DFT results

[WC] Mg2HgCdSe4 (P3m1) (remark: doubtful: it includes the strain energy of another functional's geometry): ΔHf = -0.79 eV/atom
[LAK] SbGa3P2As2 (R3m): DOS near EF (about ±0.2 eV) = 0.294 states/eV per atom